Task: estimate the ωB97M-V/SMD//B3LYP-D4 result for the aqueous Si-Si bond oxidation reaction SiHF₂-SiH₃ + H₂O₂ (cluster model of silicon) (3 further explicit waters, etchant at 1 mol/L, multistep oxidation) (remark: this method missed its lab check).
Answer: Gibbs free energy of association of the separated reactants into the reactant complex at 25 °C 25.2 kJ mol⁻¹, G_rel of the Si–O bond-forming, H-transfer transition state TS1 (25 °C, zero at separated reactants) 34.5 kJ mol⁻¹, ΔG(INT) vs. separated reactants (adduct, 25 °C) 31.0 kJ mol⁻¹, Gibbs free energy of TS2 (Si–O formation, Si–Si and O–O cleavage, H transfer) relative to the separated reactants at 25 °C 61.0 kJ mol⁻¹ and ΔGPC relative to isolated reactants (T = 25 °C) -517.4 kJ mol⁻¹

Task: estimate the r²SCAN result for an O atom (bonded to 4 In; 2.62 Å from the defect) at an O vacancy (charge 0; the missing O was bonded to 4 In; nearest metals In at 1.5 Å, In at 2.1 Å, In at 2.2 Å, In at 2.6 Å and Zn at 3.7 Å) in amorphous oxide with a metal composition of In:Ga:Zn = 5:1:6 (remark: not checked against measurements; a learned potential made the glass; with the core hole its sign may differ).
Answer: initial-state O 1s core-level binding energy shift relative to the O average in the defect-free film 0.33 eV and initial-state O 1s core-level binding energy shift relative to the same atom in the defect-free structure 0.25 eV

Q: What does r2SCAN-D4//rev-vdW-DF2 give for gaseous W2Br8S2 in the saturated vapor over solid W2Br8S2 (molecular crystal, space group P21/c, 2 formula units per primitive cell) (remark: the same calculation in rev-vdW-DF2 missed its lab check on differences between like compounds; melting and decomposition are ignored; the crystal's vibrations may need more k-points)?
A: The vapor mole fraction yi at P_sat = 1 Torr is 5.8e-08.

Task: estimate the RPBE//rev-vdW-DF2 result for CHCHCHCHCH adsorbed on the N/Ti-terminated TiN(100) surface (remark: the same calculation in rev-vdW-DF2 missed its lab check).
Answer: E_f (vs. CH₄(g), H₂(g)) 8.41 eV

Task: estimate the CCSD(T)//ωB97X-D3(BJ) result for the gas-phase DI channel e⁻ + ZnCl(OSiH₃) → 2e⁻ + Zn(OSiH₃)⁺ + Cl (remark: not checked against measurements).
Answer: thermochemical threshold at 0 K 13.21 eV

Q: What does r2SCAN+rVV10 give for butanal adsorbed on bare Co(0001) (coverage 1.19 per nm², intact)?
A: The minimum O-Co distance between adsorbate O and surface Co is 2.00 Å, the minimum C-Co distance between adsorbate C and surface Co is 1.99 Å, the largest Δd(C-O) on adsorption is 0.169 Å, the largest Δd(C-H) on adsorption is -0.023 Å and the maximum adsorption-induced C–C bond length change is 0.016 Å.

Q: What does rev-vdW-DF2//r2SCAN+rVV10 give for the removal of one surface atom as Ir(g) on initially bare Ir(100), after adsorbing 20.4 H per nm² (1.18 nm² cell) (remark: not checked against measurements; an upper bound)?
A: The energy cost of removal at the easiest site found, with any ligands abstracted from the surface is 8.85 eV.

Task: estimate the HSE06 on r2SCAN geometries result for a Zn atom (neighbours O at 1.88, 1.99 and 2.38 Å; nearest metal Ga at 3.11 Å; 1.89 Å from the defect) with the most spin in its sphere at an O vacancy (charge +1; the missing O was bonded to 1 Ga and 3 Zn; nearest metals Zn at 1.9 Å, Zn at 2.0 Å, Zn at 2.1 Å, Ga at 2.1 Å and Ga at 3.2 Å) in amorphous ternary oxide containing gallium and zinc in a mole ratio of 1 to 1 (remark: not checked against measurements; a learned potential made the glass; the isotropic part lacks core polarization; this form is never the stable one in HSE06).
Answer: isotropic part of the ⁶⁷Zn hyperfine interaction 372 MHz, smallest-magnitude principal value of the ⁶⁷Zn hyperfine tensor 362 MHz, ⁶⁷Zn hyperfine tensor eigenvalue of second-largest magnitude 364 MHz and ⁶⁷Zn hyperfine tensor eigenvalue of greatest magnitude 389 MHz

Task: estimate the r2SCAN+rVV10 result for a surface Mo atom (bonded to O and 10 Mo, and to C of the adsorbate; 1.0 Å below the adsorbate-free surface's top heavy atom) beside intact adsorbed tricarbonyl(2,3-dimethylbutadiene)ruthenium on O-covered Mo(110) (0.50 ML, threefold sites, 2×1) (coverage 0.89 per nm²) (remark: at best metastable, as a reacted form is lower).
Answer: d(Mo–O) 2.10 Å, Mo-Mo bond length (min) 2.64 Å, max. Mo-Mo bond distance 3.31 Å and bond length between surface Mo and adsorbate C 2.28 Å

Q: What does r²SCAN give for Ta in an interstitial position (Taᵢ) in monoclinic hafnium zirconium oxide (HfZrO₄) (#4) (an ordered alloy) (remark: this charge state isn't settled)?
A: The nearest-neighbour Ta–O distance, charge state +5 is 1.90 Å, the nearest-neighbour Ta–O distance, charge state +4 is 1.92 Å and the nearest-neighbour Ta–O distance, charge state +1 is 2.09 Å.

Task: estimate the r2SCAN + SOC result for BaMgGe (P4/nmm) (r2SCAN structure) (remark: its Fermi surface is small, so slight doping could change this greatly).
Answer: ⟨vF⟩ 4.40 ×10⁵ m/s

Q: What does HSE06 give for the Al-H pair (Al_Y–Hᵢ) in cubic Y₂O₃ (in its lowest form at each charge) (remark: not checked against measurements)?
A: The formation energy change ΔE_form at the VBM for defect charge +1 and a -1.5% hydrostatic change in cell volume is -112 meV, the formation energy change ΔE_form at the VBM for defect charge +1 and a +1.5% hydrostatic change in cell volume is 94 meV, the formation energy relative to the unstrained crystal at -2% biaxial strain in the (001) plane, most stable orientation, defect charge +1, Fermi energy at the valence band edge is -198 meV, the formation energy relative to the unstrained crystal at +2% biaxial strain in the (001) plane, most stable orientation, defect charge +1, Fermi energy at the valence band edge is 118 meV, the formation enthalpy change of the defect in charge state +1 with uniaxial loading along [110] to -1% strain, preferred orientation, Fermi energy at the valence-band edge is -68 meV and the formation enthalpy change of the defect in charge state +1 with uniaxial loading along [110] to +1% strain, preferred orientation, Fermi energy at the valence-band edge is -22 meV.

Q: What does ωB97X-D3(BJ) give for gaseous SnCl4(OMe2)⁻ (doublet, in loosely held pieces, anion of: tetrachloro(dimethyl ether)tin)?
A: The ZPE correction is 2.323 eV.

Q: What does ωB97M-V//ωB97X-D3(BJ) give for gaseous Mo(NtBu)H2 (name: (tert-butylimido)dihydridomolybdenum)?
A: The Mo-centred 4d character of the orbital holding the additional electron in the structurally relaxed anion is 65 %, the N-centred 2p character of the orbital holding the additional electron in the structurally relaxed anion is 14 %, the H-centred 1s character of the orbital holding the additional electron in the structurally relaxed anion is 4 %, the share of the attached electron's orbital in the relaxed anion not accounted for by the isolated atoms' occupied shells is 7 % and the root-mean-square orbital radius r_rms of the excess electron (relaxed anion) is 1.7 Å.

Task: estimate the PBEsol ΔSCF on r2SCAN+rVV10 geometries result for an O atom (bonded to C; the lower in binding energy of 2 such; one of 3 alike) of gaseous pentacarbonyliron (Fe(CO)5) (isolated molecule).
Answer: O 1s XPS binding energy on the vacuum scale with single-line experimental calibration 539.93 eV and XPS chemical shift of O 1s vs. O bonded to 2 H in H₂O(g) 0.03 eV

Q: What does r2SCAN with semicore states give for an O atom (bonded to 2 In, 1 Ga and 1 Zn at 1.87 to 2.50 Å) in reduced-density amorphous InGaZnO₄ (ρ = 5.53 g cm⁻³) (defect-free, quenched sample 6) (remark: such values missed their lab check; a learned potential made the glass)?
A: The C_Q (e²qQ/h) of ¹⁷O is -2.84 MHz.

Task: estimate the HSE06 (partly with r2SCAN force constants) + T-matrix and Boltzmann transport result for substitutional Sn on the Al site (Sn_Al) in cubic aluminum antimonide (AlSb) (#216) (charge +1, no free-carrier scattering) (remark: the same calculation in r2SCAN missed its lab check on dopants that give free carriers; the defect's scattering is probably a little low).
Answer: critical defect concentration for a 10% drop in κL at 300 K 6.6e+18 per cm³ and critical defect concentration for a 50% drop in κL at 300 K 9.4e+19 per cm³

Task: estimate the PBEsol ΔSCF on r2SCAN+rVV10 geometries result for a Ga atom (in C4H10Ga; bonded to 2 C, and to 2 O of the surface) of the adsorbed product of the step O-H* + GaEt3 → O-GaEt2* + C2H6 on (101) surface of α-cristobalite SiO₂ with a single-silanol density of 4.9 nm⁻² (coverage 0.61 per nm²) (remark: its lab check passed, but had no case like this; its calibration, in a metal, may not carry over; the product may have lower forms).
Answer: Ga 2p3/2 BE (vs. E_vac of the adsorbate-free surface, one-point calibration to experiment) 1122.57 eV

Task: estimate the r2SCAN-D4//ωB97X-D3(BJ) result for the gas-phase dissociative electron attachment e⁻ + SiF3(NH2) → SiF2(NH2) + F⁻ (remark: not checked against measurements).
Answer: thermochemical threshold at 0 K 3.55 eV

Q: What does HSE06 on r2SCAN+rVV10 geometries give for zinc blende Al0.67Sc0.33N with Ga on 33.3% of the cation sites (stress-free, one quasi-random Sc16Al16Ga16N48 cell) (remark: not checked against measurements)?
A: The valence band offset relative to the wurtzite phase (anion-aligned) is -0.20 eV and the CBM offset from the wurtzite phase with alignment at the anions is -0.43 eV.

Q: What does r2SCAN+rVV10 give for Co_W point defect in suspended monolayer 2H-WSe₂ (remark: a lower bound, as the guest's own compounds aren't counted; not checked against measurements)?
A: The formation energy E_f of the neutral defect in the W-rich limit, relative to hcp Co is 3.15 eV and the formation energy E_f of the neutral defect in the Se-rich limit, relative to hcp Co is 1.53 eV.

Q: What does r2SCAN + harmonic transition-state theory give for B hopping between interstitial positions in cubic Al (#225) (under 1 bar each of B2H6 and H2, as if the solution stayed dilute and no compound formed) (remark: this method missed its lab check on diffusivities)?
A: The log10 permeability in atoms/(m·s) at 100 °C is -5.5 and the log10 permeability in atoms/(m·s) at 400 °C is 9.6.

Task: estimate the PBE0-D3(BJ)//ωB97X-D3(BJ) result for gaseous WH2F⁻ (quintet, anion of: fluorodihydridotungsten).
Answer: ΔE_elec(triplet − quintet) 0.41 eV

Q: What does r²SCAN give for a hafnium–oxygen divacancy (V_Hf–V_O) in hafnon (HfSiO₄) (in its lowest form at each charge) (remark: not checked against measurements)?
A: The trap level Et − Ev (3-/2-) is 3.76 eV, the d(ET − EV)/dp, -2/-3 level is -4 meV/GPa and the d(EC − ET)/dp, -2/-3 level is 29 meV/GPa.

Q: What does CCSD(T)//ωB97X-D3(BJ) give for the gas-phase dissociation SiH3(NEtMe) → SiH2(NEtMe) + H (remark: not checked against measurements)?
A: The bond strength (BDE, 0 K) is 3.79 eV.

Q: What does harmonic transition-state theory on rev-vdW-DF2 give for the reaction Ru(tmm)* → Ru(CH2C(CH)CH2)* + H* on Al-terminated RuAl(100) precovered with 1.9 tmm per nm² (1.07 nm² cell, tmm: trimethylenemethane) (remark: this method missed its lab check on clean surfaces' barriers; the barrier may be too low, as DFT didn't follow the whole path; may be too fast, as any rise to the separated fragments isn't counted)?
A: The log10 of the forward rate coefficient in s⁻¹ at 200 °C is -4.2, the log10 of the forward rate coefficient in s⁻¹ at 300 °C is -1.2 and the log10 of the forward rate coefficient in s⁻¹ at 400 °C is 0.8.

Q: What does rev-vdW-DF2 give for AlCl/Cu(111)?
A: The ΔZPVE on adsorption is 0.04 eV, the total net Bader charge summed over the adsorbate atoms is 0.79 e, the Δφ on adsorption at 0.9 nm² per adsorbate is 0.23 eV and the largest harmonic frequency of the adsorbed species is 557 1/cm.

Task: estimate the r2SCAN+rVV10//rev-vdW-DF2 result for CH3NHC adsorbed on Al/Co-terminated CoAl(110) (remark: the same calculation in rev-vdW-DF2 missed its lab check; the slab's lower magnetic state isn't used).
Answer: ΔEf (vs. CH₄(g), NH₃(g), H₂(g)) 1.48 eV

Q: What does HSE06-D3(BJ)//r2SCAN+rVV10 give for a neutral As atom on Ge's site in clean Ge(111)-(2×2) with adatoms (1.66 nm² cell) (remark: r2SCAN+rVV10 missed its lab check)?
A: The segregation energy from the sixth atomic layer to an adatom's place (negative if favourable) is -0.38 eV, the segregation energy from the sixth atomic layer to the top atomic layer (a threefold site) (negative if favourable) is -0.98 eV, the ΔE_seg(L6→L2), negative for favourable segregation is -0.60 eV and the segregation energy from the 6th to the 3rd atomic layer, negative if favorable is -0.25 eV.

Task: estimate the harmonic transition-state theory on r2SCAN+rVV10//rev-vdW-DF2 result for the reaction CH3NC(CH3)NC* → CH2NC(CH3)NC* + H* on Ru(0001) (remark: the same calculation in rev-vdW-DF2 missed its lab check on barriers).
Answer: log10 of the forward rate coefficient in s⁻¹ at 200 °C 9.8, log10 of the forward rate coefficient in s⁻¹ at 300 °C 10.3, log10 of the forward rate coefficient in s⁻¹ at 400 °C 10.7 and log10(k_rev/s⁻¹) at 300 °C, per site at unit coverages 6.2

Task: estimate the HSE06 on r2SCAN+rVV10 geometries result for an α-In₂Se₃-type In₂S₃ monolayer (at -2% biaxial strain, relaxed from a polar start, fourfold metal below and sixfold above) (remark: not checked against measurements; another form is lower than the polar one).
Answer: calculated bandgap energy 2.1 eV

Task: estimate the HISS result for the Ge-H pair (Ge_Si–Hᵢ) in diamond cubic Si (#227) (net spin 0 μB at charge +1 and 1 μB at charge 0) (remark: one charge is never the lowest (negative U); such values missed their lab check).
Answer: vertical optical emission energy, conduction band to defect, charge +1 before capture 0.15 eV, vertical optical ionization energy, electron to the conduction band, initial charge state 0 0.26 eV, vertical emission energy for radiative capture of a hole by the defect in charge state 0 1.16 eV and vertical optical transition energy for hole ionization at q = +1 1.27 eV